First-principles data

formula	space group	system	theory	remark	net magnetization [μB per atom]
NiCu	I4_1/amd, no. 141	on the lattice of AuCu	r²SCAN+rVV10	-	0.36
ErCu4Zn	F-43m, no. 216	-	HISS	-	0.51
Fe3Pt6Mn2Ni	C2/m, no. 12	-	HISS	not the ground state; doubtful: the cell isn't fully relaxed	1.84
Ca2Mn2Ge2C	C2/m, no. 12	-	DFT-LDA	-	0.33